DFT results

At the DFT-PBEsol level, Ta diffusing along the (11-21)[1-100] STGB of hcp Ru (remark: the same calculation in r2SCAN missed its lab check) shows an activation energy including any defect formation (along [1-100]) of 3.47 eV, an activation energy including any defect formation (along [11-2-6]) of 3.47 eV, an activation energy in the easiest direction minus the bulk's of -1.89 eV and an activation energy in the easiest direction minus the bulk's, plus the segregation energy of -2.23 eV.